Simulation summary

We ran HSE06+D3 on ICl3 (space group P-1) (at 1.5 GPa) (remark: doubtful) and found that its average electron effective mass is 0.55 m0.
When RbCrS₂O₈ (space group P-3) is calculated with HSE06 (remark: doubtful), the average electron effective mass is 7.23 m0.